A Zr atom (in C7H12NOZr; bonded to O, N and 5 C, and to 2 O of the surface) of the adsorbed product of the step O-Zr(C5H5)(NMe2)2* + H2O → O-Zr(C5H5)(NMe2)(OH)* + HNMe2 (earlier: ZrCp(NMe2)3 binds at O-H and loses NMe2 as HNMe2) on hydroxylated monoclinic ZrO2(-111) surface (4.5 bridging OH/nm²) (θ = 0.75 nm⁻²) was studied in r2SCAN ΔSCF on r2SCAN+rVV10 geometries (remark: not checked against measurements; the product may have lower forms; less sure for a transition metal in a compound), where its core-level Zr 3d5/2 binding-energy shift (relative to Zr bonded to 3 N and 5 C in gaseous ZrCp(NMe2)3) equals 0.41 eV, its initial-state part of the Zr 3d5/2 shift (relative to Zr bonded to 3 N and 5 C in gaseous ZrCp(NMe2)3) equals 1.18 eV and its final-state (screening) part of the Zr 3d5/2 shift (relative to Zr bonded to 3 N and 5 C in gaseous ZrCp(NMe2)3) equals -0.77 eV.